Simulation summary

Formula; Case; Functional; Magnetic moment within the Mo's atomic spheres (at 178.55 fs) [μB]; Magnetic moment within the Mo's atomic spheres (at 230.73 fs) [μB]
(100) surface of molybdenum, initially bare, with 5.1 fluorine atoms added per square nanometer; recoil ejection of Mo from the surface, outward normal kick of 7.082 eV, Mo site with 9 Mo-Mo and 1 Mo-F bonds to the surface, 1.48 Å down from the uppermost atom, 0.79 nm² surface cell at 0 K, one trajectory; r2SCAN molecular dynamics; 4.51; 4.54